{"formula": "PbCuTiH6", "sg": "F-43m", "xc": "PET-OMat-S (machine-learned potential)", "bulk elastic modulus [GPa]": 61}
{"formula": "CuTa2Sb3", "sg": "P-4m2", "xc": "optB88-vdW", "average volume per atom [A^3/atom]": 20.4}
{"formula": "Zn4S2SeTe", "sg": "P3m1", "case": "-2% uniaxial strain along [0001]", "xc": "rev-vdW-DF2", "remark": "doubtful: the gap is so narrow that the bands may be inverted", "m_e* [mₑ]": 0.12}
{"formula": "Rb2CdGeSe4", "sg": "I-4", "xc": "evGW0@r2SCAN", "computed smallest direct gap [eV]": 3.203, "median photon energy hν for optical transitions [eV]": 6.944}
{"formula": "Ag2ZnSiS4", "sg": "Pc", "case": "at 6 GPa", "xc": "GLLB-SC", "harmonic average of the effective mass of holes over crystal directions [mₑ]": 0.835}
{"formula": "RhAl5", "sg": "P4/mmm", "xc": "PBEsol+DMFT", "computed energy band gap [eV]": 0.00}
{"formula": "FePdS2", "sg": "P-6m2", "xc": "r2SCAN+rVV10", "heat of formation [eV atom⁻¹]": -0.33}
{"formula": "Ni2CuAl5", "sg": "Imm2", "xc": "SevenNet-l3i5 (machine-learned potential)", "G_VRH [GPa]": 31.06, "polycrystalline Young's modulus (Hill) [GPa]": 85.66, "Voigt-Reuss-Hill Poisson ratio ν_VRH": 0.379, "longitudinal sound velocity v_l (polycrystalline) [km/s]": 5.697, "transverse elastic wave velocity in the polycrystal [km/s]": 2.517, "Debye temperature (elastic) [K]": 356.4}
{"formula": "Mg4TiSnO8", "sg": "P-1", "xc": "MACE-MPA-0 (machine-learned potential)", "heat of formation [eV atom⁻¹]": -2.65}
{"formula": "Pb5HgSe6", "sg": "C2/m", "xc": "HSE06 hybrid DFT", "computed energy band gap [eV]": 0.68}
{"formula": "Mn2CoPt", "sg": "P4/mmm", "xc": "PBEsol+DMFT", "maximum PM-phase persistent d-shell moment [Bohr magnetons]": 3.616, "largest unscreened (instantaneous) d-shell local moment [Bohr magnetons]": 3.762}
{"formula": "Sc2Pd3Ag", "sg": "P4mm", "case": "+2% biaxial strain in the (001) plane, other dimensions held", "xc": "HLE17", "N(E) within ~0.2 eV of E_F [states/eV per atom]": 0.603}